First-principles data

Crystal, Symmetry, System, Theory, Remark, Formation energy [eV]
Zn2CdSTe2, Cm, "Va_Te^× (next to 2 Cd and 2 Zn), 36 atoms per supercell, pure elements as reference", r2SCAN+D3(BJ)-ATM, doubtful: it includes the strain energy of another functional's geometry, 2.5
AlB5N6, Cm, "Va_N^× (site 6 of 6), 36 atoms per supercell, pure elements as reference", r²SCAN, doubtful: it includes the strain energy of another functional's geometry, 6.9